According to DFT (PBEsol), a neutral vacancy on the S sublattice (site 3 of 3) in ordered Cd0.2Hg0.8S [I-4m2] (supercell size: 30 atoms, reference: pure elements) has an energy of formation of 1.95 eV. At the DFT (PBEsol) level, a neutral vacancy on the O sublattice (site 2 of 4) in ordered YTa0.5Nb0.5O4 [C2] (supercell size: 24 atoms, reference: pure elements) shows an energy of formation of 6.02 eV. According to PET-OMat-S (machine-learned potential), a neutral In antisite on the P site in ordered In0.75Ga0.25P0.25As0.75 [R3m] (supercell size: 32 atoms, reference: pure elements) has an energy of formation of 1.48 eV. At the r²SCAN+rVV10 level, a neutral vacancy on the Al sublattice (site 4 of 5) in GaAl5P3Sb3 [P1] (supercell size: 24 atoms, reference: pure elements) (remark: doubtful: it includes the strain energy of another functional's geometry) shows an energy of formation of 1.96 eV. According to DFT (PBE), a neutral vacancy on the Ge sublattice (site 1 of 3) in ordered Sn0.1Si0.4Ge0.5 [I-4m2] (supercell size: 30 atoms, reference: pure elements) has an energy of formation of 1.14 eV. At the DFT-LDA level, a neutral vacancy on the Zn sublattice in ordered Mg0.5Zn0.5O [P-4m2] (supercell size: 32 atoms, reference: pure elements) shows an energy of formation of 6.53 eV. According to DFT-LDA, a neutral Hf vacancy (site 2 of 2) in Hf3ZrSe8 [P-3m1] (36-atom cell, from the pure elements) (remark: doubtful: it includes the strain energy of another functional's geometry) has an energy of formation of 7.39 eV. According to DFT (PBEsol), a neutral vacancy on the S sublattice (next to 3 Cd and 1 Zn) in ordered Cd0.5Zn0.5S [R3m] (supercell size: 28 atoms, reference: pure elements) has an energy of formation of 1.92 eV.